Computed values

Task: estimate the HISS result for interstitial oxygen in amorphous indium gallium zinc oxide (In:Ga:Zn = 3:2:1) (averaged over sites) (remark: a learned potential made the glass; not checked against measurements; it may sooner change its charge at some sites; a lower hop is often missed).
Answer: lowest single-hop barrier (charge -2, the spare oxide ion moves on) 0.83 eV